DFT results

Ir(111) with one fcc-bound O atom per four top-layer Ir atoms (2×2 periodicity), I atom (bonded to 3 Ir of the surface) of reacted TiI4 (split into I3Ti (on Ir and O) and I (on Ir)), at a coverage of 0.98/nm² by r2SCAN ΔSCF on r2SCAN+rVV10 geometries (remark: not checked against measurements; other products may be lower) → core-level I 3d5/2 binding-energy shift (relative to I bonded to Ti in gaseous titanium tetraiodide, after adding the adsorbate-free surface's work function) -0.72 eV, initial-state part of the I 3d5/2 shift (relative to I bonded to Ti in gaseous titanium tetraiodide, after adding the adsorbate-free surface's work function) 1.99 eV, final-state (screening) part of the I 3d5/2 shift (relative to I bonded to Ti in gaseous titanium tetraiodide, after adding the adsorbate-free surface's work function) -2.71 eV